formula, symmetry, theory, remark, highest Γ-point phonon frequency [1/cm]
PtNiGe, "Pmn2_1, No. 31", PET-OMat-S (machine-learned potential), without LO-TO splitting, 298
KLiTa2O6, "R3m, No. 160", SevenNet-l3i5 (machine-learned potential), without LO-TO splitting, 923